Computed values

Q: What does DFT-PBEsol give for Ba2ThCu2Se5 (space group C2/m)?
A: The energy of formation is -1.45 eV/atom.

Q: What does DFT-PBEsol give for CdSn4Te5 (space group I4)?
A: The energy of formation is -0.28 eV/atom.

Q: What does BEEF-vdW give for Ru2CuAl3 (space group Cmmm)?
A: The energy of formation is -0.61 eV/atom.

Task: estimate the DFT-HSE06 result for Hf2NiC (space group Cmcm) (remark: doubtful: it includes the strain energy of another functional's geometry).
Answer: energy of formation -0.75 eV/atom

Q: What does MACE-MPA-0 (machine-learned potential) give for Ti4MnIr (space group P4/mmm)?
A: The energy of formation is -0.44 eV/atom.

Task: estimate the SOGGA result for AgCu2Sn4 (space group R-3m) (remark: doubtful: it includes the strain energy of another functional's geometry).
Answer: energy of formation -0.05 eV/atom

Q: What does rVV10 give for a sheet of Hf3TiBi4 (space group Pmmn) (1 layer)?
A: The energy of formation is 0.00 eV/atom.

Q: What does DFT-r2SCAN give for Hf4CuZn (space group P4/mcc)?
A: The energy of formation is -0.11 eV/atom.

Q: What does DFT-PBEsol give for As5P3 (space group P1) (remark: doubtful: it includes the strain energy of another functional's geometry)?
A: The energy of formation is 0.08 eV/atom.

Task: estimate the r2SCAN+SOC result for SrCa3Pt2Pd (space group R3m).
Answer: energy of formation -0.77 eV/atom

Q: What does DFT-r2SCAN give for LaMnRuP2 (space group I-4m2) (remark: doubtful: it includes the strain energy of another functional's geometry)?
A: The energy of formation is -0.96 eV/atom.

Q: What does DFT-HSE06 give for Rb2InBiBrCl5 (space group P1)?
A: The energy of formation is -1.42 eV/atom.

Q: What does DFT-PBEsol give for BaSr2CaMg4Co4Ga8 (space group I4/mmm)?
A: The energy of formation is -0.29 eV/atom.

Task: estimate the PET-OMat-S (machine-learned potential) result for CrGe (space group P6/mmm).
Answer: energy of formation 0.00 eV/atom

Task: estimate the DFT-r2SCAN result for CaMgP (space group I4/mmm).
Answer: energy of formation -0.99 eV/atom

Q: What does r2SCAN+rVV10 give for Ti5WCo4 (space group P4/mmm)?
A: The energy of formation is -0.22 eV/atom.